[r2SCAN0] HSScSe (Cmc2₁): theoretical smallest direct gap = 3.511 eV